Crystal, Theory, Remark, (+1/0) level relative to the valence band maximum [eV], (+1/0) level's depth below the conduction band minimum [eV], ε(+1/0) − E_vac [eV]
OH_Se substitutional complex in monolayer 1T-ZrSe2 without substrate, r2SCAN+rVV10 + spin-orbit coupling, "a shallow level, mostly set by the cell's size; depends on the cell's size; one charge is never the lowest in HSE06 (negative U); such values missed their lab check", 0.54, 0.15, -5.29